Computed values

[TM] HfRbCsBr₆ in I4̄ (remark: doubtful): electron band mass = 1.40 m₀
[DFT (PBEsol)] Hg₂Cu₄SiGeS₈ in Pm: electron band mass = 0.09 m₀